First-principles data

Task: estimate the PBEsol result for Si₄Ge₅C (R3m, No. 160).
Answer: density of states within about 0.2 eV of the Fermi level 0.058 states/eV per atom